Calculated properties

According to DFT-r2SCAN, orthorhombic Mn2FeBe(100) [Imm2] has a work function of 3.97 eV.